PBE+D4 predicts that InGa2AlO6 (Cm) (+1.6% biaxial strain in the (001) plane, other dimensions held) (remark: doubtful) has a hole eff. mass (directional harmonic avg.) of 7.356 m_e.